Q: What does HSEsol+SOC give for Ta2PtPd4 (C2/m)?
A: The calculated VBM–CBM gap is 0.0 eV.

Task: estimate the hybrid DFT (HSE06) result for the (100) surface plane of tetragonal Na2BaSiSe4 (I-42m) (d_slab = 3.7 Å).
Answer: calculated smallest valence-to-conduction band gap at the same k-point 2.683 eV

Task: estimate the r2SCAN+D4 result for the (010) surface plane of monoclinic LuSeO3F (P21/m) (d_slab = 6.9 Å) (remark: doubtful: it includes the strain energy of another functional's geometry).
Answer: surface energy σ 0.6 J/m²

Task: estimate the r2SCAN+D3(BJ) result for a neutral vacant O site (Va_O) (site 2 of 3) in monoclinic VIrO5 (vanadium iridium oxide) (C2/c) (28 atoms per supercell).
Answer: average DOS within approximately ±0.4 eV of the Fermi level 0.398 states/eV per atom

Task: estimate the hybrid DFT (HSE06) result for the (0001) surface plane of trigonal intermetallic Mg6Ir2Ag (P-3m1) (d_slab = 8.5 Å).
Answer: calculated VBM–CBM gap 0.0 eV

Task: estimate the Hartree-Fock result for CdMg4O5 (I-4).
Answer: E_onset (α = 10 μm⁻¹) 12.30 eV, reflectivity R(λ = 589 nm) 3.243 %, refractive index at 589 nm 1.439, extinction coefficient k at 589 nm 0.000, refractive index at 193 nm 1.483 and extinction coefficient k at 193 nm 0.000

Q: What does DFT-PBEsol give for the (110) surface of CaIn2SnBi2 (Pmc21) (4.2 Å film)?
A: The average DOS within approximately ±0.2 eV of the Fermi level is 0.254 states/eV per atom.

Task: estimate the DFT (r2SCAN) result for orthorhombic BaPbSr2Hf2S8 (Amm2).
Answer: V/N 26 Å³/atom